Calculated properties

the H-loss step SiH2Cl* → SiHCl* + H* on the ScSi(010) slab (Sc/Si-terminated, bulk cell edges c < a < b) was studied in harmonic transition-state theory on RPBE//rev-vdW-DF2 (remark: no saddle, as the path falls straight to the products), where its lg(k_fwd/s⁻¹) at 200 °C equals 9.7, its lg(k_fwd/s⁻¹) at 300 °C equals 10.1, its lg(k_fwd/s⁻¹) at 400 °C equals 10.3 and its log10 of the reverse rate constant in s⁻¹ at 300 °C, per site at unit coverages equals 9.6.
the dissociation of adsorbed Nb(CH3)Cl2 into adsorbed NbCl2 and CH3 on the Si-terminated NbSi2(10-12) surface was studied in harmonic transition-state theory on RPBE//rev-vdW-DF2 (remark: the surface itself rearranges), where its lg(k_fwd/s⁻¹) at 200 °C equals 7.5, its lg(k_fwd/s⁻¹) at 300 °C equals 8.5, its lg(k_fwd/s⁻¹) at 400 °C equals 9.2 and its log10 of the reverse rate constant in s⁻¹ at 300 °C, per site at unit coverages equals 8.3.
Within harmonic transition-state theory on optB88-vdW//rev-vdW-DF2, the reaction Mo((CH3)3CN)2(N(CH3)2)2* → Mo(CH3C(CH2)(CH3)N)((CH3)3CN)(N(CH3)2)2* + H* on Mo(110) precovered with 1.7 N(CH3)2 per nm² (cell cross-section 1.75 nm^2) (remark: the same calculation in rev-vdW-DF2 missed its lab check on clean surfaces' barriers; may be too fast, as any rise to the separated fragments isn't counted) is found to have a lg(k_fwd/s⁻¹) at 200 °C of 8.2, a lg(k_fwd/s⁻¹) at 300 °C of 9.0, a lg(k_fwd/s⁻¹) at 400 °C of 9.6 and a log10 γ (reaction probability per gas-phase collision with the surface, no blocking by the layer, 300 °C) of 0.0.
ScCl3* → ScCl2* + Cl* on Al/Sc-terminated Al3Sc(111) was studied in harmonic transition-state theory on optB88-vdW//rev-vdW-DF2 (remark: the same calculation in rev-vdW-DF2 missed its lab check on barriers), where its lg(k_fwd/s⁻¹) at 200 °C equals 5.0, its lg(k_fwd/s⁻¹) at 300 °C equals 6.4, its lg(k_fwd/s⁻¹) at 400 °C equals 7.3, its log10 of the reverse rate constant in s⁻¹ at 300 °C, per site at unit coverages equals 12.2 and its common logarithm of the reaction probability per molecule striking the surface from the gas at 300 °C equals 0.0.
the reaction Ru(Me-amd)2(CO)2* → Ru(Me-amd)(CO)2* + Me-amd* on Ru/Si-terminated CsCl-type RuSi(110) (Me-amd: N,N'-dimethylacetamidinate) was studied in harmonic transition-state theory on RPBE//rev-vdW-DF2 (remark: DFT didn't follow the whole path; the reactant is unbound in this method, so this means little), where its lg(k_fwd/s⁻¹) at 200 °C equals -5.0, its lg(k_fwd/s⁻¹) at 300 °C equals -2.4 and its lg(k_fwd/s⁻¹) at 400 °C equals -0.5.
the surface step Ir(CH2CHCH2)3* + H* → Ir(CH2CHCH2)2* + CH3CHCH2* on the (211) face of iridium was studied in harmonic transition-state theory on rev-vdW-DF2 (remark: this method missed its lab check on barriers; a much lower path may exist; only an estimate, as no saddle converged), where its log10 of the forward reaction rate per site in s⁻¹ at unit coverages and 200 °C equals -5.3, its log10 of the forward reaction rate per site in s⁻¹ at unit coverages and 300 °C equals -2.0, its log10 of the forward reaction rate per site in s⁻¹ at unit coverages and 400 °C equals 0.4 and its log10 of the reverse rate constant in s⁻¹ at 300 °C, per site at unit coverages equals -8.2.
Within harmonic transition-state theory on r²SCAN+rVV10//rev-vdW-DF2, the reaction SiH3CH3* → SiH2CH3* + H* on Si-terminated tetragonal WSi2(112) (remark: the same calculation in rev-vdW-DF2 missed its lab check on barriers) is found to have a lg(k_fwd/s⁻¹) at 200 °C of 8.7, a lg(k_fwd/s⁻¹) at 300 °C of 9.2, a lg(k_fwd/s⁻¹) at 400 °C of 9.5, a log10 of the reverse rate constant in s⁻¹ at 300 °C, per site at unit coverages of -1.6 and a common logarithm of the reaction probability per molecule striking the surface from the gas at 300 °C of -2.9.
Within harmonic transition-state theory on rev-vdW-DF2, the reaction OOH* → O2* + H* on W(110) (remark: this method missed its lab check on barriers; only an estimate, as no saddle converged) is found to have a lg(k_fwd/s⁻¹) at 200 °C of 11.3, a lg(k_fwd/s⁻¹) at 300 °C of 11.5 and a lg(k_fwd/s⁻¹) at 400 °C of 11.8.